{"compound": "wurtzite AlN with Fe on 8.33% of the cation sites", "system": "stress-free, one quasi-random Al44Fe4N48 cell, lowest unconstrained path found for polarization reversal in 48 formula units", "method": "DFT-PBEsol", "remark": "not checked against measurements", "switching barrier [meV per formula unit]": 89.4}
{"compound": "Pca2₁ Hf0.25Zr0.75O2 with 6.25% Sc on cation sites, compensated by vacancies on 1.56% of O sites", "system": "0 GPa, one Zr23Hf7Sc2O63 quasirandom supercell, spatially uniform +P to −P switching, cross-plane oxygen motion through Pbcm", "method": "DFT-PBEsol", "remark": "not checked against measurements", "switching barrier [meV per formula unit]": 141.5, "energy of the reversed state relative to the start, with the dopants left in place [meV per formula unit]": 1.5, "spontaneous polarization (half the charge switched along c) [μC/cm²]": 66.3}
{"compound": "wurtzite AlN with Mg on 16.7% of the cation sites and Zr on 16.7% of the cation sites", "system": "(0001) film at -2% biaxial strain, one quasi-random Al32Mg8Zr8N48 cell, lowest unconstrained path found for polarization reversal in 48 formula units", "method": "HSE06 on r²SCAN+rVV10 geometries", "remark": "not checked against measurements", "switching barrier [meV per formula unit]": 65.9}
{"compound": "polar orthorhombic (Pca21) Hf0.5Zr0.5O2 with Lu on 6.25% of the cation sites and compensating vacancies on 1.56% of the O sites", "system": "(111) film at 0% biaxial strain, one quasi-random Hf15Zr15Lu2O63 cell, uniform polarization reversal with oxygen crossing the cation planes, through Pbcm", "method": "HSE06 on r²SCAN+rVV10 geometries", "remark": "not checked against measurements", "switching barrier [meV per formula unit]": 181.0}
{"compound": "Ca-Sn co-doped wurtzite GaN with 25% Ca and 25% Sn on the cation sites", "system": "zero stress, single Ga24Ca12Sn12N48 SQS, homogeneous polarization switching via the nonpolar h-BN-like phase", "method": "DFT (r2SCAN)", "remark": "not checked against measurements", "switching barrier [meV per formula unit]": 242.3, "energy of the reversed state relative to the start, with the dopants left in place [meV per formula unit]": 1.9, "spontaneous polarization (half the charge switched along c) [μC/cm²]": 108.8}
{"compound": "polar Pca2₁ phase of Hf0.5Zr0.5O2 doped with N on 3.12% of anion sites and compensated by vacancies on 1.56% of O sites", "system": "(111) epitaxial film, biaxial strain of -2%, alloy modelled by one Hf16Zr16O61N2 SQS, spatially uniform switching by oxygen transit through the metal planes, via Pbcm", "method": "DFT (r2SCAN)", "remark": "not checked against measurements", "switching barrier [meV per formula unit]": 165.2, "energy of the reversed state relative to the start, with the dopants left in place [meV per formula unit]": 22.0, "spontaneous polarization (half the charge switched along c) [μC/cm²]": 67.2}
{"compound": "Pca2₁ HfO2 with 12.5% Tm on cation sites, compensated by vacancies on 3.12% of O sites", "system": "unstressed, one Hf28Tm4O62 SQS, +P to −P along the lowest unconstrained path located, 32 f.u. switched", "method": "DFT (r2SCAN)", "remark": "not checked against measurements", "switching barrier [meV per formula unit]": 35.3}
{"compound": "Pca2₁ Hf0.5Zr0.5O2 with 3.12% Mg on cation sites, compensated by vacancies on 1.56% of O sites", "system": "ε = +1% (biaxial), (001) film, Zr16Hf15MgO63 SQS supercell, uniform P reversal along the tetragonal-mediated path", "method": "DFT (r2SCAN)", "remark": "not checked against measurements", "switching barrier [meV per formula unit]": 50.0, "energy of the reversed state relative to the start, with the dopants left in place [meV per formula unit]": 10.1, "spontaneous polarization (half the charge switched along c) [μC/cm²]": 44.3}
{"compound": "polar Pca2₁ phase of HfO2 doped with N on 3.12% of anion sites and compensated by vacancies on 1.56% of O sites", "system": "(001) film at -2% biaxial strain, Hf32O61N2 cell, lowest unconstrained path found for polarization reversal in 32 formula units", "method": "HSE06 on r²SCAN+rVV10 geometries", "remark": "not checked against measurements; the path passes a structure below both polar states", "switching barrier [meV per formula unit]": 43.5}
{"compound": "Zn-Zr co-doped wurtzite AlN with 8.33% Zn and 8.33% Zr on the cation sites", "system": "ε = -3% (biaxial), (0001) film, Al40Zn4Zr4N48 SQS supercell, collective wurtzite-to-wurtzite inversion via the layered-hexagonal geometry", "method": "DFT-PBEsol", "remark": "not checked against measurements", "switching barrier [meV per formula unit]": 547.6, "energy of the reversed state relative to the start, with the dopants left in place [meV per formula unit]": 4.9, "spontaneous polarization (half the charge switched along c) [μC/cm²]": 140.9}
{"compound": "polar Pca2₁ ZrO2 with cation-site fractions of 6.25% Sr and 6.25% Mo", "system": "0 GPa, one Zr28Sr2Mo2O64 quasirandom supercell, spatially uniform +P to −P switching, cross-plane oxygen motion through Pbcm", "method": "r²SCAN+rVV10", "remark": "not checked against measurements", "switching barrier [meV per formula unit]": 108.1, "energy of the reversed state relative to the start, with the dopants left in place [meV per formula unit]": 3.6, "spontaneous polarization (half the charge switched along c) [μC/cm²]": 68.8}
{"compound": "Pca2₁ HfO2 with 6.25% Sc on cation sites, compensated by vacancies on 1.56% of O sites", "system": "ε = 0% (biaxial), (001) film, Hf30Sc2O63 SQS supercell, uniform P reversal along the tetragonal-mediated path", "method": "HSE06 on r²SCAN+rVV10 geometries", "remark": "not checked against measurements", "switching barrier [meV per formula unit]": 66.5}
{"compound": "ZrO2 in the polar orthorhombic Pca2_1 phase", "system": "(011) film, -3% biaxial strain, homogeneous switching via the tetragonal phase", "method": "DFT (LDA)", "remark": "not checked against measurements", "switching barrier [meV per formula unit]": 24.2, "spontaneous polarization (half the charge switched along c) [μC/cm²]": 60.8}
{"compound": "polar orthorhombic (Pca21) Hf0.5Zr0.5O2 with Sr on 6.25% of the cation sites and W on 6.25% of the cation sites", "system": "stress-free, one quasi-random Hf14Zr14Sr2W2O64 cell, uniform polarization reversal with the polar and spacer layers swapping roles", "method": "DFT (r2SCAN)", "remark": "not checked against measurements", "switching barrier [meV per formula unit]": 24.5, "energy of the reversed state relative to the start, with the dopants left in place [meV per formula unit]": -7.0, "spontaneous polarization (half the charge switched along c) [μC/cm²]": 49.6}
{"compound": "Si-alloyed polar Pca2₁ Hf0.25Zr0.75O2 with Si on 6.25% of cation sites", "system": "fully relaxed at zero stress, one Zr23Hf7Si2O64 special quasirandom structure, uniform switching path that exchanges the polar and spacer layers", "method": "r²SCAN+rVV10", "remark": "not checked against measurements; a more distorted form of the stress-free polar phase is lower", "switching barrier [meV per formula unit]": 14.4, "energy of the reversed state relative to the start, with the dopants left in place [meV per formula unit]": -4.0, "spontaneous polarization (half the charge switched along c) [μC/cm²]": 39.5}
{"compound": "polar orthorhombic (Pca21) Hf0.5Zr0.5O2 with La on 6.25% of the cation sites and P on 6.25% of the cation sites", "system": "stress-free, one quasi-random Hf14Zr14La2P2O64 cell, lowest unconstrained path found for polarization reversal in 32 formula units", "method": "DFT (LDA)", "remark": "not checked against measurements; the polar phase is strongly distorted; a more distorted form of the stress-free polar phase is lower; the path passes a structure below both polar states; its saddle is one of uniform reversal", "switching barrier [meV per formula unit]": 4.0}